First-principles data

Q: What does r2SCAN give for Y2Au6Al3 (space group R-3c, no. 167)?
A: The hyperbolic bandwidth is 0.00 eV and the mean ε2 over 800–2500 nm (interband only, no Drude term) is 47.